DFT results

PaNiBN in P4/nmm
functional: DFT (r2SCAN)
mean interband ε2 from 800 to 2500 nm: 33

lithium thallium zinc sulfide (LiTlZnS2) in I-4m2
functional: DFT (r2SCAN)
distance to the next valence band: 0.33 eV